Relaxed structures from a DFT study of interstitial Ti in B4C (Cm)

They can include metastable forms and reference structures, such as a clean host or a free molecule. Learned potentials proposed many of the starting structures, and made any amorphous part.

A periodic cell (B96C24Ti, charge +4), relaxed in r2SCAN with forces of up to 0.50 eV/Å left:
121
Lattice="-4.8622 0 8.8409 -8.7521 -5.594 -0.0004 8.7521 -5.594 0.0004" pbc="T T T"
B -0.002 -5.574 0.013
B -0.004 -0.015 0.018
B 0.85 -9.755 0.546
B 0.854 -7.02 0.543
B -3.513 -6.945 0.51
B 5.226 -6.948 0.517
B -3.525 -4.229 0.517
B 5.242 -4.235 0.508
B 0.882 -4.144 0.528
B 0.884 -1.441 0.528
B -2.004 -9.294 1.341
B -2.003 -7.484 1.338
B -2.028 -3.694 1.335
B -2.03 -1.898 1.333
B -0.587 -10.281 1.446
B -4.963 -7.48 1.412
B 3.781 -7.473 1.431
B -6.374 -6.498 1.353
B -0.586 -6.492 1.444
B 2.368 -6.481 1.357
B -6.385 -4.699 1.358
B -0.585 -4.653 1.45
B 2.375 -4.681 1.351
B -4.972 -3.703 1.43
B 3.79 -3.7 1.414
B -0.582 -0.936 1.461
B 0.938 -9.754 2.283
B -3.448 -6.968 2.251
B 0.938 -7.016 2.281
B 5.289 -6.951 2.265
B -3.464 -4.228 2.263
B 0.923 -4.167 2.3
B 5.305 -4.212 2.25
B 0.928 -1.416 2.305
B -2.57 -8.387 2.776
B -6.948 -5.587 2.816
B 1.804 -5.588 2.813
B -2.637 -2.793 2.763
B -4.355 -8.387 2.882
B -8.738 -5.56 2.911
B 0.013 -5.616 2.905
B -4.399 -2.794 2.901
C 1.069 -8.385 3.106
C -3.321 -5.603 3.071
C 5.433 -5.578 3.075
B -0.356 -2.76 3.109
C 1.085 -2.794 3.182
B -0.284 -8.386 3.544
B -4.665 -5.572 3.541
B 4.086 -5.606 3.538
C -1.622 -2.781 3.987
C -1.626 -8.386 4.066
C -5.987 -5.582 4.092
C 2.764 -5.594 4.088
B -2.484 -11.12 4.393
B -6.75 -8.389 4.434
C -5.039 -8.384 4.399
B 1.938 -8.386 4.421
B -2.481 -5.651 4.389
C -0.723 -5.647 4.367
C -9.475 -5.524 4.374
C -5.091 -2.791 4.394
B -1.572 -9.71 4.933
B -1.57 -7.058 4.929
B -5.855 -6.929 4.944
B 2.899 -4.253 4.945
B -1.669 -4.243 4.857
B -1.661 -1.333 4.865
B 2.81 -6.95 4.951
B -5.94 -4.226 4.951
Ti -0.232 -2.784 5.476
B -0.031 -4.863 5.746
B -4.389 -9.275 5.772
B -4.388 -7.499 5.772
B -0.061 -6.568 5.778
B -8.787 -6.317 5.756
B -3.05 -4.715 5.837
B -8.812 -4.61 5.779
B -4.437 -3.691 5.76
B -4.437 -1.893 5.759
B -3.05 -0.864 5.842
B -3.002 -10.248 5.856
B 1.386 -7.488 5.862
B -7.224 -7.381 5.898
B -3.001 -6.52 5.854
B 1.531 -3.797 5.896
B -7.367 -3.685 5.864
B -5.785 -9.834 6.723
B -1.509 -9.729 6.703
B -1.508 -7.037 6.697
B 2.893 -6.965 6.705
B -10.278 -6.948 6.676
B -5.786 -6.94 6.725
B -5.858 -4.211 6.704
B -1.53 -4.224 6.671
B -4.945 -8.387 7.235
B -0.625 -5.638 7.224
B -9.378 -5.534 7.23
B -4.974 -2.791 7.217
B -11.188 -5.563 7.339
B -2.436 -5.611 7.334
B -6.779 -2.792 7.338
B -6.736 -8.387 7.372
C -1.307 -2.79 7.433
C -1.381 -8.382 7.529
C -5.727 -5.577 7.536
C 3.029 -5.601 7.539
B -2.681 -2.793 7.924
B -7.069 -5.558 8.026
B 1.682 -5.62 8.021
B -2.707 -8.385 8.053
C -4.047 -8.388 8.54
C -8.424 -5.585 8.492
C 0.327 -5.593 8.488
C -3.996 -2.791 8.5
B -9.229 -8.387 8.823
C -7.496 -8.387 8.818
B -0.5 -8.386 8.837
C -11.896 -5.596 8.834
C -3.144 -5.581 8.83
C -7.521 -2.791 8.812

A periodic cell (B96C24Ti, charge +2), relaxed in r2SCAN with forces of up to 0.43 eV/Å left:
121
Lattice="-4.8622 0 8.8409 -8.7521 -5.594 -0.0004 8.7521 -5.594 0.0004" pbc="T T T"
B -4.371 -8.387 0.045
C -2.654 -8.407 0.006
C -7.041 -5.606 0.009
B -4.361 -2.815 0.017
B -0.018 -0.012 0.034
B 0.913 -7.066 0.45
B -3.503 -4.253 0.549
B 0.863 -4.185 0.479
B 0.868 -1.441 0.539
B 0.838 -9.763 0.568
B -3.498 -6.958 0.56
B 5.263 -6.978 0.554
B 5.245 -4.25 0.551
B -0.553 -6.594 1.311
B 2.419 -6.521 1.298
B 2.406 -4.723 1.291
B -2.01 -9.33 1.388
B -1.994 -7.541 1.35
B 3.83 -7.5 1.442
B -6.353 -6.471 1.353
B -6.395 -4.677 1.387
B -0.569 -4.73 1.432
B -2.001 -3.737 1.368
B 3.805 -3.71 1.447
B -2.004 -1.945 1.381
B -0.593 -10.303 1.492
B -4.942 -7.477 1.467
B -4.95 -3.716 1.456
B -0.579 -0.948 1.505
B 1.041 -4.126 2.149
B 1.037 -7.115 2.163
B 0.905 -9.731 2.335
B -7.764 -6.997 2.288
B -3.42 -6.979 2.307
B -3.434 -4.241 2.304
B 5.297 -4.24 2.304
B -3.435 -1.392 2.308
B 1.812 -5.635 2.73
B -2.568 -8.42 2.831
B -0.03 -5.911 2.752
B -6.93 -5.564 2.827
B -2.564 -2.824 2.825
B -4.364 -8.396 2.922
B -4.365 -2.807 2.928
B -8.734 -5.561 2.981
C 0.976 -8.357 3.126
C -3.268 -5.606 3.136
C 5.414 -5.617 3.141
C 1.127 -2.792 3.055
B -0.318 -2.308 3.208
B -4.613 -5.582 3.608
B 4.058 -5.583 3.596
B -0.383 -7.929 3.674
C -1.679 -8.485 4.14
C -5.968 -5.573 4.094
C 2.696 -5.581 4.088
C -1.499 -2.756 4.053
C -0.666 -6.219 4.165
Ti 0.289 -4.356 4.162
C -5.081 -8.39 4.414
B 1.891 -8.371 4.422
B -6.786 -8.33 4.436
B -2.308 -5.603 4.397
C -5.104 -2.784 4.4
C -9.455 -5.58 4.451
B -2.453 -0.022 4.456
B -5.959 -4.21 4.948
B -1.577 -9.787 4.964
B -1.686 -7.17 4.989
B 2.797 -6.956 4.961
B -5.925 -6.913 4.969
B 2.799 -4.223 4.975
B -1.53 -1.418 4.985
B -1.6 -4.011 5.104
B -0.022 -6.425 5.735
B -4.431 -9.297 5.779
B -4.433 -7.484 5.786
B -8.805 -6.471 5.815
B -8.814 -4.68 5.803
B -2.996 -4.661 5.841
B -4.447 -3.687 5.752
B -4.436 -1.892 5.776
B -3.014 -10.3 5.879
B 1.365 -7.466 5.893
B -7.372 -7.424 5.883
B -3.012 -6.49 5.892
B -7.401 -3.689 5.87
B -3.006 -0.925 5.885
B 1.382 -3.607 5.965
B -0.138 -4.538 6.084
B -1.501 -9.766 6.722
B -10.242 -7.008 6.735
B -1.497 -7.013 6.719
B 2.883 -6.962 6.712
B -5.859 -6.947 6.714
B -5.873 -4.209 6.69
B 2.891 -4.217 6.73
B -1.58 -4.125 6.842
B -4.984 -8.394 7.224
B -4.998 -2.794 7.214
B -9.374 -5.586 7.253
B -2.433 -5.601 7.341
B -0.647 -5.591 7.28
B -6.785 -2.802 7.342
B -6.772 -8.359 7.38
B -11.174 -5.594 7.359
C -1.339 -8.382 7.543
C -5.737 -5.578 7.507
C 3.005 -5.593 7.553
C -1.38 -2.739 7.611
B -2.686 -8.448 7.987
B -7.08 -5.582 7.999
B 1.662 -5.618 8.029
B -2.723 -2.76 8.056
C -4.029 -8.445 8.488
C -8.41 -5.606 8.531
C 0.325 -5.621 8.541
C -4.073 -2.8 8.516
B -4.867 -5.616 8.807
C -3.138 -5.619 8.785
C -7.496 -2.817 8.837

A periodic cell (B252C63Ti, charge +2), relaxed in r2SCAN:
316
Lattice="1.4589 0 13.2618 -10.6971 -8.391 -4.4211 10.6971 -8.391 4.4211" pbc="T T T"
B -8.289 -9.276 -3.097
B -8.319 -7.487 -3.066
B -5.375 -9.774 -2.146
B -5.383 -7.021 -2.139
B -4.506 -11.201 -1.626
B -8.864 -8.373 -1.618
B -4.506 -5.599 -1.623
B -6.302 -11.193 -1.523
B -6.304 -5.596 -1.503
C -5.239 -8.402 -1.323
B -2.217 -5.612 -0.87
B -2.218 -11.196 -0.839
B -6.575 -8.368 -0.846
C -3.561 -11.201 -0.338
C -7.916 -8.372 -0.338
C -3.547 -5.605 -0.34
C -2.654 -13.996 -0.023
B -0.007 -11.196 0.005
B -4.376 -8.4 0.001
C -2.652 -8.415 -0.03
C -2.64 -2.813 -0.024
B -0.005 -0.009 0.006
B 0.926 -7.066 0.417
B 0.885 -4.183 0.445
B 0.855 -15.351 0.538
B -3.51 -12.56 0.524
B 0.866 -12.628 0.535
B -3.51 -9.843 0.525
B 0.86 -9.762 0.533
B -7.858 -9.707 0.536
B -7.877 -7.014 0.535
B -3.5 -6.966 0.524
B -3.504 -4.249 0.524
B 0.886 -1.44 0.509
B -2.001 -13.096 1.345
B -6.366 -10.279 1.347
B -2 -9.319 1.346
B -1.991 -7.534 1.315
B -0.543 -6.589 1.277
B -6.366 -6.488 1.349
B 2.422 -6.519 1.268
B 2.419 -4.723 1.265
B -1.996 -3.731 1.339
B -2.005 -1.935 1.345
B -2.007 -14.898 1.354
B -0.58 -12.104 1.436
B 2.371 -12.083 1.358
B -0.583 -10.291 1.438
B 2.358 -10.277 1.365
B -4.944 -9.302 1.433
B -4.944 -7.482 1.435
B -0.559 -4.725 1.397
B -0.584 -15.891 1.462
B -0.573 -0.95 1.466
B 1.042 -7.112 2.139
B 1.049 -4.128 2.122
B 0.951 -15.346 2.282
B -3.438 -12.571 2.273
B 0.933 -12.605 2.282
B 5.313 -12.566 2.287
B -3.436 -9.827 2.275
B 5.308 -9.816 2.282
B -7.789 -9.733 2.286
B 0.896 -9.747 2.307
B -7.802 -7.004 2.282
B -3.415 -6.979 2.275
B 5.311 -6.972 2.274
B -3.424 -4.237 2.281
B 5.31 -4.229 2.276
B 0.989 -1.409 2.261
B -0.027 -5.904 2.724
B 1.816 -5.633 2.703
B -2.565 -13.992 2.794
B 1.8 -11.177 2.8
B -2.555 -8.415 2.799
B 6.183 -8.394 2.798
B -2.553 -2.818 2.796
B 0.005 -11.184 2.914
B -4.352 -8.394 2.904
B 4.384 -8.389 2.9
C 1.131 -2.795 3.041
C 1.07 -13.985 3.111
C -3.302 -11.203 3.1
C 5.443 -11.191 3.112
C -7.672 -8.375 3.111
C 0.977 -8.361 3.098
C -3.27 -5.602 3.115
C 5.408 -5.601 3.115
B -0.306 -2.322 3.206
B -0.274 -13.954 3.586
B -4.637 -11.188 3.585
B 4.094 -11.183 3.582
B -9.014 -8.362 3.6
B 8.47 -8.383 3.569
B -4.618 -5.608 3.592
B 4.055 -5.587 3.574
B -0.375 -7.944 3.654
C -1.492 -2.756 4.035
C -1.614 -13.989 4.082
C -5.98 -11.182 4.083
C 2.756 -11.18 4.086
C -1.672 -8.488 4.122
C 7.137 -8.399 4.086
C -0.663 -6.213 4.146
C -5.967 -5.597 4.08
C 2.694 -5.582 4.071
Ti 0.299 -4.351 4.148
B 1.943 -13.977 4.431
C 3.676 -13.978 4.406
B -2.443 -11.219 4.43
C -0.707 -11.202 4.404
B 6.321 -11.197 4.425
B -6.801 -8.385 4.429
C -5.07 -8.389 4.401
B 1.89 -8.377 4.402
C 3.649 -8.383 4.383
B -2.314 -5.594 4.383
B 6.305 -5.603 4.424
C 3.677 -2.794 4.399
B 1.971 -2.732 4.422
B -5.931 -9.823 4.948
B -1.57 -9.806 4.936
B 2.793 -9.813 4.936
B 7.194 -9.757 4.947
B 2.794 -6.963 4.941
B 7.183 -7.038 4.949
B -1.563 -12.635 4.954
B 2.814 -12.538 4.952
B -1.693 -7.167 4.97
B -5.933 -6.951 4.952
B 2.802 -4.218 4.961
B -1.597 -4.014 5.096
B -0.024 -6.417 5.716
B -0.045 -15.855 5.787
B 4.326 -13.08 5.771
B -0.053 -12.095 5.771
B -0.06 -10.297 5.765
B -4.419 -9.294 5.769
B 1.35 -9.294 5.849
B 4.314 -9.285 5.757
B -4.432 -7.486 5.777
B 4.312 -7.484 5.758
B -2.995 -4.663 5.841
B 4.329 -3.694 5.771
B -0.039 -0.865 5.791
B 1.379 -14.882 5.867
B 1.373 -13.072 5.864
B -3.006 -12.116 5.863
B 5.754 -12.105 5.862
B -3.009 -10.304 5.861
B 5.75 -10.282 5.858
B -7.377 -9.299 5.857
B -7.379 -7.482 5.861
B 1.36 -7.47 5.872
B -3.02 -6.483 5.886
B 5.739 -6.51 5.854
B 5.744 -4.696 5.855
B 1.387 -3.599 5.948
B 1.392 -1.82 5.868
B -0.139 -4.532 6.08
B -1.489 -12.62 6.702
B 2.892 -12.556 6.7
B -5.859 -9.815 6.694
B -1.495 -9.78 6.691
B 2.878 -9.806 6.686
B 7.273 -9.775 6.703
B -5.866 -6.969 6.705
B -1.504 -7.013 6.707
B 2.879 -6.962 6.691
B 7.256 -7.025 6.699
B 2.893 -4.205 6.714
B -1.585 -4.123 6.838
B 3.773 -13.978 7.218
B -0.616 -11.197 7.215
B -4.987 -8.394 7.219
B 3.756 -8.387 7.205
B 3.776 -2.784 7.22
B 1.974 -13.979 7.337
B -2.41 -11.2 7.331
B 6.345 -11.198 7.333
B -6.785 -8.395 7.326
B 1.957 -8.392 7.322
B -0.652 -5.586 7.273
B 6.338 -5.601 7.323
B 10.729 -8.364 7.369
B -2.447 -5.602 7.362
B 1.984 -2.75 7.36
C -1.355 -13.987 7.535
C -5.72 -11.196 7.511
C 3.015 -11.178 7.517
C -1.365 -8.393 7.515
C 7.405 -8.403 7.526
C -5.745 -5.593 7.527
C 3.003 -5.583 7.518
C -1.39 -2.726 7.593
B 1.67 -11.192 7.992
B -2.706 -8.403 8
B 6.056 -8.394 7.993
B 1.671 -5.623 8.027
C 0.333 -11.2 8.504
C -4.043 -8.396 8.512
C 4.713 -8.395 8.489
C 0.328 -5.611 8.524
C 1.247 -13.986 8.829
B -4.856 -11.194 8.834
C -3.128 -11.199 8.82
B 3.885 -11.188 8.836
C 5.62 -11.192 8.815
C -7.512 -8.4 8.822
B -0.498 -8.405 8.837
C 1.236 -8.401 8.81
B 8.27 -8.385 8.848
C 10.014 -8.361 8.849
C -3.161 -5.608 8.835
B 3.89 -5.594 8.832
C 5.621 -5.597 8.807
C 1.243 -2.78 8.829
B -0.487 -13.99 8.853
B -4.885 -5.598 8.856
B -0.488 -2.777 8.873
B 0.388 -15.42 9.381
B -3.986 -12.634 9.362
B 0.383 -12.553 9.374
B 4.757 -12.63 9.363
B -3.987 -9.759 9.367
B 0.379 -9.841 9.359
B 4.764 -9.754 9.359
B 9.179 -9.795 9.381
B -4.007 -7.038 9.378
B 0.377 -6.978 9.371
B 4.764 -7.035 9.35
B 9.138 -6.94 9.377
B -4.01 -4.164 9.382
B 0.385 -4.229 9.366
B 4.767 -4.16 9.356
B 0.383 -1.346 9.385
B 1.896 -14.887 10.198
B 1.893 -13.086 10.196
B -2.483 -12.102 10.192
B 6.261 -12.09 10.169
B -2.482 -10.302 10.188
B 6.277 -10.291 10.183
B 1.889 -9.302 10.171
B 1.891 -7.503 10.176
B -2.491 -6.501 10.191
B 6.271 -6.5 10.172
B -2.493 -4.696 10.194
B 6.275 -4.704 10.177
B 1.898 -3.694 10.181
B 1.894 -1.889 10.191
B -1.057 -14.901 10.286
B -1.059 -13.085 10.284
B 3.315 -12.098 10.274
B -5.428 -10.286 10.269
B 3.317 -10.281 10.269
B -1.063 -9.314 10.271
B 7.705 -9.303 10.275
B -1.07 -7.497 10.274
B 7.696 -7.482 10.275
B -5.443 -6.503 10.289
B 3.318 -6.511 10.257
B 3.322 -4.685 10.26
B -1.062 -3.705 10.282
B -1.06 -1.883 10.3
B 0.459 -15.41 11.129
B 0.455 -12.567 11.124
B 4.831 -12.615 11.113
B 0.455 -9.828 11.107
B 4.841 -9.77 11.107
B 9.218 -9.793 11.132
B 0.45 -6.987 11.106
B 4.841 -7.026 11.096
B 9.208 -6.958 11.127
B 0.459 -4.22 11.103
B 4.844 -4.176 11.099
B 0.458 -1.375 11.13
B 1.331 -13.988 11.644
B 5.707 -11.196 11.631
B 1.33 -8.41 11.614
B 5.715 -5.602 11.619
B 1.334 -2.797 11.626
B 3.909 -11.192 11.748
B -0.468 -8.408 11.742
B 10.088 -8.372 11.65
B 3.928 -5.599 11.705
B -0.466 -13.991 11.754
B 8.291 -8.384 11.751
B -0.459 -2.804 11.752
C 0.582 -11.193 11.944
C 4.988 -8.392 11.927
C 0.584 -5.599 11.905
B 3.608 -13.98 12.423
B 3.638 -8.448 12.368
B 7.997 -5.588 12.419
B 3.631 -2.796 12.381
B 7.97 -11.152 12.493
C 2.273 -13.999 12.941
C 6.622 -11.199 12.94
C 2.301 -8.438 12.873
C 11.037 -8.385 12.937
C 6.655 -5.6 12.916
C 2.292 -2.796 12.905
C 3.186 -11.194 13.247
C 7.571 -8.397 13.242
B 1.471 -5.618 13.193
C 3.214 -5.612 13.169
B 5.843 -8.398 13.255
B 6.693 -9.834 13.798
B 6.718 -6.96 13.781
B 8.209 -9.295 14.617
B 8.216 -7.494 14.616
B 5.249 -13.077 14.713
B 5.251 -9.301 14.696
B 5.283 -7.492 14.675
B 5.272 -3.712 14.679
C 11.282 -8.398 16.382

A periodic cell (B96C24Ti, charge +2), relaxed in r2SCAN with forces of up to 0.28 eV/Å left:
121
Lattice="-4.8622 0 8.8409 -8.7521 -5.594 -0.0004 8.7521 -5.594 0.0004" pbc="T T T"
B -4.372 -8.382 0.015
B -0.009 -5.585 0.006
B 8.744 -5.593 0.009
B 0.858 -9.746 0.526
B 0.86 -7.027 0.523
B -3.513 -6.935 0.515
B 5.233 -6.949 0.521
B -3.516 -4.22 0.521
B 0.856 -4.155 0.536
B 5.244 -4.235 0.511
B 0.86 -1.429 0.535
B -2.004 -9.289 1.333
B -2.003 -7.485 1.331
B -6.381 -6.488 1.345
B 2.37 -6.49 1.343
B -6.382 -4.689 1.341
B 2.37 -4.691 1.341
B -2.017 -3.691 1.337
B -2.016 -1.89 1.335
B -0.582 -10.269 1.43
B -4.96 -7.473 1.427
B 3.79 -7.472 1.427
B -0.582 -6.504 1.43
B -0.59 -4.676 1.445
B -4.962 -3.699 1.429
B 3.793 -3.702 1.426
B -0.587 -0.903 1.448
B 0.94 -9.751 2.269
B -3.442 -6.964 2.257
B 0.942 -7.024 2.266
B 5.299 -6.953 2.264
B -3.452 -4.219 2.264
B 0.931 -4.178 2.287
B 5.313 -4.213 2.256
B 0.931 -1.406 2.286
B -2.565 -8.386 2.771
B -6.945 -5.581 2.797
B 1.806 -5.597 2.798
B -2.606 -2.787 2.769
B -4.348 -8.385 2.888
B -8.741 -5.556 2.9
B 0.009 -5.631 2.897
B -4.377 -2.79 2.902
C 1.074 -8.386 3.1
C -3.316 -5.598 3.077
C 5.441 -5.577 3.08
C 1.11 -2.789 3.121
B -0.299 -2.846 3.293
B -0.277 -8.39 3.545
B -4.66 -5.564 3.541
B 4.097 -5.61 3.545
C -1.597 -2.803 3.996
C -1.619 -8.387 4.053
C -5.985 -5.577 4.077
C 2.768 -5.597 4.075
B -2.475 -11.146 4.409
B -6.767 -8.384 4.417
C -5.045 -8.384 4.39
B 1.942 -8.386 4.418
C -0.729 -5.681 4.353
B -2.486 -5.628 4.409
C -9.469 -5.505 4.365
C -5.084 -2.789 4.394
B -1.576 -4.236 4.84
B -1.573 -1.365 4.846
B -1.583 -9.722 4.918
B -1.576 -7.049 4.912
B 2.815 -6.952 4.946
B -5.869 -6.935 4.926
B -5.934 -4.223 4.945
B 2.887 -4.241 4.925
B -8.79 -6.33 5.749
B -0.041 -4.852 5.709
B -2.999 -10.242 5.837
B -4.396 -9.276 5.759
B -4.396 -7.497 5.76
B -2.998 -6.531 5.843
B -0.058 -6.55 5.772
B -3.02 -4.699 5.829
B -8.811 -4.63 5.764
B -4.424 -3.692 5.761
Ti -0.317 -2.793 5.776
B -4.423 -1.891 5.761
B -3.017 -0.881 5.84
B 1.381 -7.488 5.854
B -7.25 -7.359 5.863
B 1.504 -3.807 5.859
B -7.371 -3.688 5.855
B -5.804 -9.827 6.701
B -1.51 -9.728 6.698
B -1.511 -7.04 6.694
B 2.893 -6.962 6.696
B -5.803 -6.941 6.705
B -5.859 -4.211 6.695
B -10.288 -6.929 6.758
B -1.551 -4.233 6.756
B -4.969 -8.385 7.217
B -0.625 -5.65 7.222
B -9.381 -5.515 7.232
B -4.984 -2.791 7.213
B -6.76 -8.379 7.339
B -11.192 -5.562 7.328
B -2.44 -5.615 7.326
B -6.781 -2.79 7.328
C -1.369 -8.383 7.534
C -5.729 -5.581 7.526
C 3.025 -5.592 7.526
C -1.39 -2.783 7.55
B -2.711 -8.383 8.004
B -7.075 -5.557 8.004
B 1.678 -5.614 8.003
B -2.726 -2.805 8.048
C -4.048 -8.386 8.509
C -8.421 -5.572 8.496
C 0.331 -5.595 8.49
C -4.065 -2.791 8.527
C -7.508 -8.38 8.808
B -0.495 -8.383 8.84
C -11.9 -5.584 8.82
C -3.151 -5.591 8.819
C -7.516 -2.788 8.812

A periodic cell (B96C24Ti, charge -2), relaxed in r2SCAN with forces of up to 0.35 eV/Å left:
121
Lattice="-4.8622 0 8.8409 -8.7521 -5.594 -0.0004 8.7521 -5.594 0.0004" pbc="T T T"
B -4.377 -8.375 0.029
C -2.646 -8.389 0.008
C -7.043 -5.594 0.017
B -4.367 -2.799 0.008
B -0.022 -0.004 0.045
B 0.921 -7.039 0.434
B -3.505 -4.232 0.546
B 0.849 -4.152 0.504
B 0.851 -9.752 0.563
B -3.505 -6.95 0.557
B 5.258 -6.964 0.555
B 5.242 -4.232 0.553
B 0.852 -1.444 0.566
B -1.992 -7.52 1.349
B -0.554 -6.56 1.295
B 2.412 -6.5 1.274
B -0.593 -4.715 1.344
B 2.375 -4.682 1.284
B -2.009 -9.307 1.383
B 3.813 -7.486 1.42
B -6.398 -6.501 1.393
B -6.407 -4.687 1.386
B -4.963 -3.708 1.441
B -2.002 -3.702 1.36
B 3.791 -3.695 1.437
B -1.995 -1.908 1.377
B -0.589 -10.284 1.471
B -4.952 -7.471 1.459
B -0.586 -0.912 1.476
B 1.026 -7.084 2.138
B 0.925 -4.176 2.215
B 0.886 -9.737 2.337
B -3.43 -6.967 2.3
B 5.311 -6.974 2.291
B -3.443 -4.22 2.292
B 5.299 -4.22 2.298
B 0.904 -1.453 2.337
B -0.076 -5.781 2.688
B 1.863 -5.646 2.673
B -2.567 -8.409 2.835
B -6.953 -5.591 2.821
B -2.587 -2.787 2.837
B -4.371 -8.384 2.918
B -8.749 -5.595 2.946
B -4.38 -2.793 2.898
C 0.951 -8.339 3.104
C -3.287 -5.593 3.118
C 5.449 -5.603 3.126
C 0.962 -2.838 3.16
B 4.109 -5.593 3.596
B -0.407 -7.87 3.686
B -4.611 -5.585 3.651
B -0.418 -3.188 3.76
C -1.693 -8.498 4.149
C -0.634 -6.325 4.073
C -5.979 -5.571 4.098
C 2.772 -5.593 4.074
C -1.733 -2.689 4.149
C -5.092 -8.369 4.405
B 1.865 -8.356 4.404
C -9.459 -5.59 4.436
B -2.283 -5.615 4.373
Ti 0.783 -4.8 4.352
C -5.108 -2.775 4.386
B -6.851 -8.349 4.463
B -11.203 -5.59 4.464
B -5.961 -4.195 4.936
B -1.57 -9.79 4.956
B -1.705 -7.171 4.99
B 2.812 -6.961 4.953
B -5.932 -6.93 4.961
B 2.873 -4.211 5.003
B -1.497 -4.047 4.982
B -1.579 -1.396 4.971
B -4.424 -3.678 5.741
B -4.402 -9.264 5.791
B -4.42 -7.45 5.784
B -8.815 -6.478 5.798
B -0.044 -6.405 5.761
B -8.814 -4.685 5.789
B -2.969 -4.665 5.812
B -4.431 -1.878 5.78
B -3 -10.269 5.89
B -7.362 -7.416 5.902
B 1.362 -7.447 5.887
B -3.023 -6.446 5.856
B -7.402 -3.678 5.859
B -3.013 -0.882 5.899
B 1.408 -3.606 6.028
B -0.082 -4.567 6.082
B -1.49 -9.757 6.717
B -10.253 -6.989 6.728
B -1.456 -7.002 6.679
B -5.856 -6.931 6.696
B 2.884 -6.949 6.707
B -5.869 -4.19 6.671
B -5.803 -9.776 6.755
B -1.563 -4.116 6.768
B -4.943 -8.366 7.222
B -9.374 -5.58 7.243
B -4.992 -2.783 7.209
B -2.416 -5.581 7.329
B -0.681 -5.555 7.31
B -6.784 -2.786 7.333
B -6.743 -8.351 7.388
B -11.174 -5.578 7.369
C -1.321 -8.371 7.523
C -5.743 -5.557 7.482
C 3.004 -5.576 7.55
C -1.379 -2.734 7.588
B -2.666 -8.398 7.964
B -7.077 -5.575 7.986
B 1.647 -5.587 8.006
B -2.719 -2.808 8.027
C -3.997 -8.426 8.486
C -8.405 -5.592 8.526
C -4.068 -2.785 8.507
C 0.321 -5.605 8.554
B -4.856 -5.588 8.774
C -3.14 -5.6 8.756
C -7.501 -2.791 8.836
